DFT results

Ba$_{3}$FeNb$_{2}$O$_{9}$ in P$\bar{3}$m1, substitutional Hf impurity at the Nb site, on 1 of 6 sublattice sites | HSE06 hybrid DFT | density of states within about 0.4 eV of the Fermi level 0.091 states/eV per atom | spin polarisation near the Fermi level -100 % | net spin moment of the cell 13 μB | largest spin moment on one atom 3.824 μB
Zr$_{5}$Te$_{4}$ in I4/m, substitutional Ca impurity at the Zr site (12-fold site), on 1 of 15 sublattice sites | MS1 | density of states within about 0.4 eV of the Fermi level 0.673 states/eV per atom
Ta$_{5}$Nb$_{3}$C$_{2}$N$_{2}$ in P3m1, neutral Nb vacancy (site 2 of 3), 48-atom supercell | HISS | density of states within about 0.4 eV of the Fermi level 0.311 states/eV per atom
BaGa4 in I4/mmm, Ge substituting for Ga (4-fold site), 1 in 20 | HSEsol | density of states within about 0.4 eV of the Fermi level 0.208 states/eV per atom
SnSi7C2 in Cm, neutral Li interstitial, 30-atom cell | GFN1-xTB (tight binding) | density of states within about 0.4 eV of the Fermi level 0.190 states/eV per atom
Ba$_{2}$Pt$_{3}$PdZn$_{4}$ in P$\bar{4}$m2, neutral Zn vacancy (site 3 of 3), 30-atom supercell | DFT (PBEsol) | density of states within about 0.4 eV of the Fermi level 0.306 states/eV per atom
Ta$_{11}$W in Cmmm | r2SCAN meta-GGA | density of states within about 0.4 eV of the Fermi level 1.164 states/eV per atom
BaAu$_{2}$Bi$_{4}$ in P4$_{2}$/mnm | PBEsol+D3(BJ) | density of states within about 0.4 eV of the Fermi level 0.451 states/eV per atom
La$_{5}$Co$_{2}$Ge in Fmmm, neutral La vacancy (14-fold site), 32-atom supercell | BEEF-vdW | density of states within about 0.4 eV of the Fermi level 1.010 states/eV per atom
Mo$_{3}$Co in Pm$\bar{3}$n, substitutional Fe impurity at the Co site, on 1 of 8 sublattice sites | DFT (PBEsol) | density of states within about 0.4 eV of the Fermi level 1.097 states/eV per atom | spin polarisation near the Fermi level -12.01 % | net spin moment of the cell 10.61 μB | largest spin moment on one atom 1.889 μB
Ta$_{5}$Si$_{3}$ in Fmmm | r2SCAN+rVV10 | density of states within about 0.4 eV of the Fermi level 0.335 states/eV per atom
hexagonal ZrO in P-62m, Y substituting for Zr (6-fold site), 1 in 18 | r2SCAN+SOC | density of states within about 0.4 eV of the Fermi level 0.132 states/eV per atom
W2Sn2TeS7 in P1 | r2SCAN+rVV10 | density of states within about 0.4 eV of the Fermi level 0.324 states/eV per atom | shear modulus (Hill average) 14.31 GPa | Young's modulus (Hill average) 37.70 GPa | highest zone-centre vibration of the computed cell 389.7 cm⁻¹ | energy of mixing from WSnTe4 and WSnS4 in the Cm structure 1.915 meV/atom | Poisson's ratio (Hill average) 0.317
NbV$_{2}$W$_{9}$ in Immm | DFT (PBEsol) | density of states within about 0.4 eV of the Fermi level 0.447 states/eV per atom | shear modulus (Hill average) 129.9 GPa | Young's modulus (Hill average) 339.4 GPa | Poisson's ratio (Hill average) 0.306 | longitudinal speed of sound in a polycrystal 5.280 km/s | transverse speed of sound in a polycrystal 2.792 km/s
Cr$_{5}$Ir in P4/mmm, substitutional Fe impurity at the Ir site, on 1 of 4 sublattice sites | r2SCAN meta-GGA (remark: doubtful) | density of states within about 0.4 eV of the Fermi level 0.571 states/eV per atom | spin polarisation near the Fermi level 76.61 % | net spin moment of the cell 11.18 μB | largest spin moment on one atom 2.712 μB
AuSb2S2 in P-1, Ni substituting for Au, 1 in 6 | r2SCAN+rVV10 | density of states within about 0.4 eV of the Fermi level 0.200 states/eV per atom
MgAgSb in I$\bar{4}$c2, substitutional Bi impurity at the Sb site, on 1 of 8 sublattice sites | r2SCAN meta-GGA | density of states within about 0.4 eV of the Fermi level 0.080 states/eV per atom
Sc2Se in Pnma | DFT-LDA | density of states within about 0.4 eV of the Fermi level 0.960 states/eV per atom
Si$_{3}$CSn$_{2}$ in Cm | MS-B86bl | density of states within about 0.4 eV of the Fermi level 0.075 states/eV per atom
Pt2Cu3Zn3 in Pmmm, neutral Cu-on-Pt antisite, 32-atom cell | TM | density of states within about 0.4 eV of the Fermi level 0.320 states/eV per atom
Ta$_{2}$RuCoSi$_{2}$ in R$\bar{3}$m, neutral H in an interstitial position, 24-atom supercell | MS0 | density of states within about 0.4 eV of the Fermi level 0.578 states/eV per atom
Mg$_{3}$Y$_{3}$AgCuZn in P$\bar{6}$ | r2SCAN meta-GGA | density of states within about 0.4 eV of the Fermi level 0.779 states/eV per atom
ordered Hf$_{0.5}$Zr$_{0.5}$Ga$_{3}$ in P4/mmm, neutral Ga vacancy (next to 8 Ga and 4 Hf), 32-atom supercell | HSE12s | density of states within about 0.4 eV of the Fermi level 0.305 states/eV per atom
Pd$_{2}$P in Fm$\bar{3}$m, substitutional Zn impurity at the Pd site, on 1 of 16 sublattice sites | SCAN+rVV10 | density of states within about 0.4 eV of the Fermi level 0.567 states/eV per atom
EuCd$_{2}$Sb$_{2}$ in P$\bar{3}$m1 | r2SCAN meta-GGA | density of states within about 0.4 eV of the Fermi level 0.845 states/eV per atom | spin polarisation near the Fermi level 94.88 % | largest spin moment on one atom 6.561 μB
Ti$_{5}$Al$_{2}$CN$_{2}$ in R$\bar{3}$m, neutral N-on-C antisite defect, 40-atom supercell | r2SCAN meta-GGA | density of states within about 0.4 eV of the Fermi level 0.428 states/eV per atom
VRhSb in F$\bar{4}$3m, neutral Sb-on-Rh antisite defect, 24-atom supercell | HSE06 hybrid DFT | density of states within about 0.4 eV of the Fermi level 0.262 states/eV per atom | spin polarisation near the Fermi level 32.88 % | net spin moment of the cell 14.46 μB | largest spin moment on one atom 1.985 μB
Mo$_{4}$Co$_{3}$ in P6/mmm, substitutional vanadium impurity at the Mo site (14-fold site), 6.25% V doping | HSE03 | density of states within about 0.4 eV of the Fermi level 0.712 states/eV per atom
Ta2WVS8 in P-6m2 | r2SCAN+rVV10 (remark: doubtful) | density of states within about 0.4 eV of the Fermi level 0.329 states/eV per atom
LaTi$_{2}$B$_{2}$ in Fmmm | SOGGA11 | density of states within about 0.4 eV of the Fermi level 0.763 states/eV per atom
BaMgAuZn in R3m, neutral Mg vacancy, 32-atom cell | HSE06 hybrid DFT | density of states within about 0.4 eV of the Fermi level 0.491 states/eV per atom
Y$_{3}$Ag$_{2}$Si$_{4}$ in C2/m, substitutional Al impurity at the Si site (next to 2 Ag and 1 Si), on 1 of 12 sublattice sites | DFT (PBEsol) | density of states within about 0.4 eV of the Fermi level 0.409 states/eV per atom